1. NbCr₂B₄ [Immm]: r2SCAN cell volume per atom 9.0 Å³ per atom
2. ScWReO₈ [P3m1]: r2SCAN+rVV10 shifted to the HSE06 gap long-wavelength refractive index 1.94, electronic part of the relative permittivity (ε_el) 3.75, index of refraction n for 589 nm light 1.98, birefringence Δn at long wavelengths 0.022, birefringence Δn at 589 nm 0.023, Abbe no. 29
3. KCoFe(PO4)2 [P21/c]: r2SCAN+U average Bader volume of K 20.3 Å^3, average Bader volume of Co 9.4 Å^3, average Bader volume of Fe 8.6 Å^3, average Bader volume of P 2.8 Å^3, average Bader volume of O 15.4 Å^3
4. La2HgI6 [P-31m]: r2SCAN+rVV10 NN La–I separation 3.17 angstrom, NN Hg–I separation 3.64 angstrom
5. Li₂CrHfS₄ [P2/m]: r2SCAN formation energy from the elements -1.50 eV per atom
6. FrGdCdSe3 [Cmcm]: r2SCAN+rVV10 V_zz(Fr) 13.5 ×10²¹ V/m², EFG asymmetry (Fr) 0.08, V_zz(Gd) 7.15 ×10²¹ V/m², EFG asymmetry (Gd) 0.50, Gd quadrupolar coupling magnitude 220 MHz, frequency of the uppermost Gd NQR line 114 MHz
7. MnSc₃O₇ [P2₁]: r2SCAN mean atomic spin moment of manganese including its induced spin density 1.83 Bohr magnetons
8. FrK₅F₆ [C2/m]: r2SCAN cell volume per atom 20.6 Å³ per atom
9. BiRhTiO₆ [P312]: r2SCAN real part of the dielectric function at 633 nm 4.4, ε″(633 nm) 1.4
10. PbTeF₆ [P2₁/c]: r2SCAN 46 component of the elastic stiffness tensor in Voigt notation 5.7 GPa
11. triniobium octachloride [P3̄m1]: r2SCAN+rVV10 VB1–VB2 splitting in the spin channel of the VBM 0.88 eV
12. Pd₉Au₂Bi [P4/mmm]: r2SCAN volume-normalized absorption cross section of a small nanosphere in water (400–700 nm) 17 μm²/μm³, volume-normalized absorption cross section of a small nanosphere in water (700–1350 nm) 3.6 μm²/μm³
13. Mn2Ti2O7 [C2/m]: r2SCAN+U hole effective mass perpendicular to the bc plane 1.2 m_0, effective hole mass parallel to b 1.9 m_0, hole effective mass along c 4.5 m_0
14. Ca₂Pd₇P₄ [Pmn2₁]: r2SCAN n(Pd 4d) per atom summed over filled states 9.2, occupied Pd 4d band centre relative to E_F -3.69 eV, n(P 3p) per atom summed over filled states 3.8, occupied P 3p band centre relative to E_F -4.42 eV
15. CaV₄O₈ [Cm]: r2SCAN+U 46 component of the elastic stiffness tensor in Voigt notation 0.4 GPa
16. Tl₂PaTaO₈ [Cmmm]: r2SCAN n(Pa 5f) per atom summed over filled states 1.5, normalized first moment of the occupied Pa 5f projected density of states about the VBM -1.79 eV, n(Ta 5d) per atom summed over filled states 2.3, normalized first moment of the occupied Ta 5d projected density of states about the VBM -3.35 eV, n(O 2p) per atom summed over filled states 4.8, normalized first moment of the occupied O 2p projected density of states about the VBM -2.16 eV
17. Cs₂AuIF₈ [Immm]: r2SCAN average QTAIM charge of Cs 0.95 e, average QTAIM charge of Au 1.53 e, average QTAIM charge of I 1.91 e, average QTAIM charge of F -0.67 e
18. FeCoGaAl [I4̄m2]: r2SCAN average Bader volume of Fe 14.3 Å^3, average Bader volume of Co 15.0 Å^3, average Bader volume of Ga 12.8 Å^3, average Bader volume of Al 6.0 Å^3
19. CuPSe₃ [C2/m]: r2SCAN+rVV10 V_zz(Cu) -6.22 ×10²¹ V/m², EFG asymmetry (Cu) 0.07, Cu quadrupolar coupling magnitude 33.1 MHz, frequency of the uppermost Cu NQR line 16.6 MHz, V_zz(P) 1.42 ×10²¹ V/m², EFG asymmetry (P) 0.26
20. AgBiNpS₄ [Imma]: r2SCAN+rVV10 shifted to the HSE06 gap theoretical absorption onset relative to the band gap 0.51 eV, direct absorption onset at α = 10 μm⁻¹ 3.16 eV, linear absorption coefficient (direct transitions, 589 nm) 0.55 per μm, ideal PCE at 0.5 μm absorber thickness (direct transitions only) 15.8 %
21. Y₄NS₃ [I4/mmm]: r2SCAN n(Y 4d) per atom summed over filled states 1.8, occupied Y 4d band centre relative to E_F -3.62 eV, n(N 2p) per atom summed over filled states 4.1, occupied N 2p band centre relative to E_F -3.69 eV, n(S 3p) per atom summed over filled states 4.6, occupied S 3p band centre relative to E_F -5.59 eV
22. ScHf3Ru4 [Pmmm]: r2SCAN DOS at the Fermi level (SOC included) 0.22 per eV per atom, atomisation energy per atom including spin-orbit effects 6.65 eV per atom
23. Ca2RhPt3Ge4 [P-4m2]: r2SCAN reflectance (λ = 450 nm) 46 %, reflectance (λ = 550 nm) 64 %, reflectance (λ = 633 nm) 60 %, reflectance (λ = 650 nm) 60 %
24. Ca2Pd3As3 [Immm]: r2SCAN real part of the dielectric function at 633 nm -0.26, ε″(633 nm) 13